With HSE06, we obtain for the (010) monoclinic AuFeLa3 surface [No. 12] (3.8 Å film) (remark: doubtful: it includes the strain energy of another functional's geometry) a surface energy of 0.94 J/m².

With HSE06, we obtain for the (001) surface of Zr6NbRh5 [Immm] (13.7 Å film) a theoretical band gap of 0.00 eV.

Calculations on a neutral Si-on-C antisite in SnSi10C [Pm] (72-atom cell, from the pure elements) with r2SCAN yield a defect formation energy of -1.64 eV.

Calculations on Li substituting for Si in CdI2-type SiS2 [P-3m1] (1 in 9) with vdW-DF2 yield a substitution energy of 1.19 eV.